First-principles data

Crystal; Functional; Interfacial energy σ [J/m^2]
TaPd₂ contact to β-Ga₂O₃ (010); r²SCAN; 1.07